Computed values

According to r2SCAN meta-GGA, Cs₂BaSi₄ (cesium barium silicide) (space group P2₁3, #198) (no spin) has a mass per unit volume of 3.42 g/cm^3 and a cohesion energy of 3.41 eV atom⁻¹.

According to r2SCAN+U+rVV10, CoSbO₆P (space group P1̄, #2) has a mass per unit volume of 5.04 g/cm^3 and a decomposition energy ΔEd (compound minus competing phases) of 116 meV/atom.